Calculated properties

Task: estimate the PBEsol on HSE06 geometries result for a Ga-site vacancy (V_Ga) in gallium nitride (charge -2, spin 1/2, about Cs symmetry, nucleus: Ga with 4 N at 1.85 to 1.98 Å, 3.86 Å from the atom with the most spin, mean of 2 alike).
Answer: quadrupole coupling eQVzz/h of ⁶⁹Ga -28.1 MHz and net spin on the atom (in its Voronoi cell) 0.000 electrons